First-principles data

* Sr2TeI2 (space group No. 166): r2SCAN+rVV10 (remark: without LO-TO splitting) highest phonon wavenumber at q = 0 (without LO–TO splitting) 154 cm^-1